First-principles data

reduced-density amorphous InGaZnO4 (ρ = 5.53 g cm⁻³), O atom (bonded to 1 In, 1 Ga and 2 Zn; 3.04 Å from the defect) at interstitial H (charge -1; as a hydroxyl; nearest metals Ga at 2.3 Å, Zn at 2.6 Å, In at 2.8 Å, In at 2.8 Å and Zn at 2.9 Å) by LAK on r2SCAN geometries (remark: such values missed their lab check; a learned potential made the glass; it may ionize in a larger cell; metals trap two of the electrons, and in HSE06 such forms are almost never as stable as charge +1; includes a lasting rearrangement of the glass) => quadrupole coupling C_Q of ¹⁷O -2.67 MHz